Q: What does DFT (PBEsol) give for RuNiGe₄ (space group R3̄m) (-1% uniaxial strain along [11-20])?
A: The volume per atom is 15.9 Å³ per atom.

Q: What does DFT (PBE) give for PrFeGa₃ (space group P4/mmm)?
A: The volume per atom is 18.6 Å³ per atom.